Simulation summary

Formula, Space group, System, Method, Result
BaPdO3, "P6322, no. 182", -, r2SCAN+D3(BJ), formation energy per atom -1.61 eV per atom
Pb4SiGe3, "P3m1, no. 156", "-2.25% biaxial strain parallel to (10-10), zero out-of-plane strain", DFT-HSE06, calculated E_gap 0.00 eV